1. (011̄2) face of α-AlF₃ after addition of one AlF₃ formula unit, reaction Al* + 3 F* + PEt3(g) → AlF3(PEt3)(g) at the added Al atom (originally bonded to 5 F), 1.92 nm² slab cell: HSE06-D3(BJ)//r2SCAN+rVV10 (remark: not checked against measurements) overall reaction energy per atom removed 1.41 eV